Calculated properties

formula & case & theory & ∫(ρ↑ − ρ↓) dV over the atom's Voronoi cell [electrons] \\
\hline
monoclinic HfO2 & C–In defect pair (CO–InHf), charge 0, spin 1/2, on the O site with 3 Hf at a mean 2.08 Å, about C1 symmetry, nucleus: Hf with 7 O at 2.04 to 2.26 Å, 3.02 Å from the atom with the most spin & r²SCAN on HSE06 geometries & 0.011 \\